Computed values

MoIn2SbO8 (Cmmm, No. 65), at T = 300 K by r²SCAN+U -> upper cut-off frequency enclosing 50% of the integrated spectral thermal conductivity κ(ω) for 100 nm grains 120 1/cm, upper cut-off frequency enclosing 90% of the integrated spectral thermal conductivity κ(ω) for 100 nm grains 253 1/cm
rhombohedral neodymium oxyfluoride, at T = 300 K by r2SCAN -> upper cut-off frequency enclosing 50% of the integrated spectral thermal conductivity κ(ω) for 100 nm grains 99 1/cm, upper cut-off frequency enclosing 90% of the integrated spectral thermal conductivity κ(ω) for 100 nm grains 213 1/cm
Au3Tb3Sb4 (I-43d, No. 220), at T = 300 K by r2SCAN -> upper cut-off frequency enclosing 50% of the integrated spectral thermal conductivity κ(ω) for 100 nm grains 32 1/cm, upper cut-off frequency enclosing 90% of the integrated spectral thermal conductivity κ(ω) for 100 nm grains 88 1/cm
NiMg5O6 (C2/m, No. 12), at T = 600 K by r²SCAN+U -> upper cut-off frequency enclosing 50% of the integrated spectral thermal conductivity κ(ω) for 100 nm grains 167 1/cm, upper cut-off frequency enclosing 90% of the integrated spectral thermal conductivity κ(ω) for 100 nm grains 430 1/cm
Sr5P4 (Cmce, No. 64), at T = 300 K by r²SCAN+rVV10 -> upper cut-off frequency enclosing 50% of the integrated spectral thermal conductivity κ(ω) for 100 nm grains 50 1/cm, upper cut-off frequency enclosing 90% of the integrated spectral thermal conductivity κ(ω) for 100 nm grains 139 1/cm
cotunnite HfO2 (Pnma), at 300 K by r2SCAN -> upper cut-off frequency enclosing 50% of the integrated spectral thermal conductivity κ(ω) for 100 nm grains 113 1/cm, upper cut-off frequency enclosing 90% of the integrated spectral thermal conductivity κ(ω) for 100 nm grains 426 1/cm
InRhF6 (R-3), at 300 K by r2SCAN -> upper cut-off frequency enclosing 50% of the integrated spectral thermal conductivity κ(ω) for 100 nm grains 67 1/cm, upper cut-off frequency enclosing 90% of the integrated spectral thermal conductivity κ(ω) for 100 nm grains 151 1/cm
MgMnO5P (Cc, No. 9), at T = 600 K by r²SCAN+U -> upper cut-off frequency enclosing 50% of the integrated spectral thermal conductivity κ(ω) for 100 nm grains 94 1/cm, upper cut-off frequency enclosing 90% of the integrated spectral thermal conductivity κ(ω) for 100 nm grains 459 1/cm